Simulation summary

Bi4O8TeY2 (I4/mmm, tetragonal) was studied in HSE06 with spin-orbit coupling, where its calculated band-gap energy equals 0.51 eV.
ClCo4La3Si4 (I-4m2, tetragonal) was studied in DFT (r2SCAN), where its bulk modulus equals 88 GPa.
Within DFT (r2SCAN), Cu17S10Te3 (C2, monoclinic) is found to have a mean atomic volume of 17.5 A^3/atom.
As3Mo2SbTe4 (P3m1, trigonal) was studied in r²SCAN+rVV10, where its rigidity modulus equals 19 GPa and its Young's modulus equals 48 GPa.
Rb2NaGaF6 (Fm-3m) was studied in DFT (r2SCAN), where its self-trapping energy for holes equals 1.54 eV and its ε_STH − ε_VBM equals 4.20 eV.
Within HSE06, as a correction to r²SCAN+rVV10, a (001)-oriented surface of Cu2S4SrTi (P222_1, orthorhombic) is found to have an ionisation energy calculated with HSE06 of 3.51 eV and a hybrid-functional (HSE06) electron affinity at the most stable facet of 1.37 eV.
Within r²SCANh, BiSe4Sr4Y (I4/m, tetragonal) is found to have a formation energy from the elements of -2.11 eV atom⁻¹.
The (0001) surface of Cd2(OH)SCl (R-3m) was studied in HSE06, as a correction to r²SCAN+rVV10, where its ionisation energy (IE) of the most stable crystal face calculated with HSE06 equals 7.38 eV and its E_vac − EC (HSE06) equals 5.48 eV.
Within DFT (r2SCAN), CdFePt2 (P4/mmm, tetragonal) (elements: metals) is found to have a formation energy of the most stable exchange antisite pair of 1.28 eV.
Within r²SCAN+rVV10, Cu3Ga4Se8 (C2, monoclinic) is found to have a magnetic moment per atom of 0.00 Bohr magnetons per atom.
AgBaP (P6_3/mmc, hexagonal) was studied in r²SCAN+rVV10, where its magnetic moment per atom equals 0.00 Bohr magnetons per atom.
Within DFT (r2SCAN), CuSbSe (Pnma, orthorhombic) is found to have a magnetic moment per atom of 0.00 Bohr magnetons per atom.
The (0001) surface of V4Pd2C3 (P-3m1) (sites: 2) was studied in the study of adsorption in the RPA (on RPBE's orbitals and structures), where its ΔE_RPA(top − best non-top site) for CO equals -0.12 eV.
Within hybrid DFT (HSE06), Cu2O3Pb (Pmmn, orthorhombic) is found to have a formation energy from the elements of -0.75 eV atom⁻¹.
Within DFT (r2SCAN), O25Ti12 (C2/m, monoclinic) is found to have a mass per unit volume of 3.76 g/cc, a signed distance to the hull of all other phases (positive above) of 18 meV/atom and a cohesive energy of 6.66 eV atom⁻¹.
Within r²SCAN+U, NiO7S2 (P2_1, monoclinic) is found to have a mean atomic volume of 12.9 A^3/atom.
Hf4Cu7ZnSi8 (P-42m) was studied in DFT (r2SCAN), where its bulk modulus equals 153 GPa.
As6EuHfIn16Se36 (P1, triclinic) was studied in r²SCAN+rVV10, where its formation energy from the elements equals -0.59 eV atom⁻¹.
Within r²SCAN+rVV10, GeSi2O6 (Pnma) is found to have a mean atomic volume of 8.4 A^3/atom.
SrRhGe3 (P4/nmm) was studied in DFT (r2SCAN) (remark: the magnetic order is undecided), where its magnetic moment per atom equals 0.00 Bohr magnetons per atom.
Cs4GeI12Mg3 (R-3m, rhombohedral) was studied in r²SCAN+rVV10, where its mass per unit volume equals 4.53 g/cc, its signed distance to the hull of all other phases (positive above) equals 20 meV/atom and its cohesive energy equals 2.83 eV atom⁻¹.
CoMn2O8Rh3 (R-3m, rhombohedral) was studied in DFT (r2SCAN), where its largest atomic magnetic moment equals 3.89 Bohr magnetons, its μ0M equals 0.00 T and its energy advantage of parallel spin alignment over the best alternative arrangement equals -16 meV per magnetic atom.
SiTaW (Fmmm, orthorhombic) was studied in DFT (r2SCAN), where its bulk modulus equals 262 GPa.
Within DFT (PBEsol), HfTiNbC3 (Imm2) is found to have a bulk modulus of 278 GPa.
Zr on Nb's site in sulvanite Cu3NbS4 (P-43m) was studied in r²SCAN, against HSE06's band edges, where its acceptor ionisation energy (EA − EV) equals 0.23 eV, its energy separation between the deepest defect level and the nearest band edge equals 0.23 eV, its acceptor-related emission peak energy equals 2.38 eV and its classical carrier capture barrier ΔEb equals 69.04 eV.
Within DFT (r2SCAN), L21 AlCo2Zr (elements: metals) is found to have a formation energy of the most stable exchange antisite pair of 2.13 eV.
Within DFT (LDA), InAlO3 (Pnma) is found to have a mass per unit volume of 6.61 g/cc and a signed distance to the hull of all other phases (positive above) of 35 meV/atom.
Within DFT (r2SCAN), the (20-21) surface of NiAg4Sn4 (P-6m2) (no spin) is found to have an E_surf of 0.79 J/m².
GeNa2Te4Zn (I-4, tetragonal) was studied in hybrid DFT (HSE06), where its calculated minimum direct band gap equals 2.03 eV and its calculated E_gap with SO coupling equals 1.62 eV.
B4Cs3Na9O12 (P1, triclinic) was studied in DFT (r2SCAN), where its formation energy from the elements equals -2.11 eV atom⁻¹.
NiSi3 (P2_1/m, monoclinic) was studied in r²SCAN+rVV10, where its mass per unit volume equals 4.27 g/cc, its signed distance to the hull of all other phases (positive above) equals 121 meV/atom, its cohesive energy equals 4.99 eV atom⁻¹ and its electronic density of states at the Fermi level N(EF) equals 0.28 per eV per atom.
Within DFT (PBEsol), Hf4ScTe4 (I4/m, tetragonal) is found to have a magnetic moment per atom of 0.00 Bohr magnetons per atom.